When a (114)-oriented TbBi2O4Br surface in No. 123 (BiO2 termination above TbBr, from the bulk band edges) is calculated with r2SCAN meta-GGA (remark: 4f levels left out), the electron affinity is 3.90 eV.

We ran HSE06 hybrid DFT on a (01-12)-oriented Ba4ZrO6 surface in No. 167 (O termination above Ba, from the bulk band edges) and found that its electron affinity is 0.66 eV.

We ran r2SCAN+U on a (130)-oriented CaTi2O4 surface in No. 63 (CaO termination above 2 O, from the bulk band edges) and found that its electron affinity is 1.28 eV.

When a (001)-oriented MgSiAsP surface in No. 9 (a half-occupied layer of MgSi termination above AsP, from the bulk band edges) is calculated with r2SCAN meta-GGA, the electron affinity is 3.36 eV.

When a (10-11)-oriented Cu3NbTe3Se surface in No. 160 (a half-occupied layer of Cu termination above 2 Te, from the bulk band edges) is calculated with r2SCAN+rVV10, the electron affinity is 3.33 eV.

When a (110)-oriented Ca2Zr3O8 surface in No. 12 (O termination above O and Ca, from the bulk band edges) is calculated with r2SCAN meta-GGA, the electron affinity is 2.25 eV.

When the (110) surface of Sr2PdO3 in Immm (ending in Sr2PdO2 over O, from the bulk band edges) is calculated with HSE06 hybrid DFT, the electron affinity is 1.72 eV.

We ran r2SCAN meta-GGA on a (20-1)-oriented La2CrO6 surface in No. 15 (2 O termination above O, from the bulk band edges) and found that its electron affinity is 4.39 eV.

When the (0001) surface of Bi4GeS7 in P-3m1 (ending in S over Bi, S and Ge, from the bulk band edges) is calculated with r2SCAN+rVV10, the electron affinity is 5.23 eV.

When a (001)-oriented C4H6DyFO6 surface in No. 12 (a half-occupied layer of F termination above 2 H, from the bulk band edges) is calculated with HSE06 hybrid DFT (remark: 4f levels left out), the electron affinity is 2.13 eV.

When the (10-10) surface plane of calciotantite (CaTa4O11) (2 O termination above 2 O and 2 Ta, from the bulk band edges) is calculated with HSE06 hybrid DFT, the electron affinity is 2.74 eV.

When a (110)-oriented SrVN2 surface in No. 14 (a half-occupied layer of V2N4 termination above SrV, from the bulk band edges) is calculated with HSE06 hybrid DFT, the electron affinity is 2.07 eV.

We ran r2SCAN meta-GGA on a (001)-oriented ordered In1.75Ga0.25O3 surface in No. 15 (In termination above In2O6, from the bulk band edges) and found that its electron affinity is 4.46 eV.

When a (100)-oriented OsSbS surface in No. 14 (S termination above Os, from the bulk band edges) is calculated with HSE06 hybrid DFT, the electron affinity is 3.46 eV.

We ran HSE06 hybrid DFT on a (110)-oriented Ag2Al2TeSe3 surface in No. 5 (Se termination above Al, from the bulk band edges) and found that its electron affinity is 4.03 eV.

We ran r2SCAN+rVV10 on a (011)-oriented Ca(H2SO4)2(HSO4)2 surface in No. 2 (O (out of SO3) termination above H, SO2 (out of SO3) and O, from the bulk band edges) and found that its electron affinity is 2.40 eV.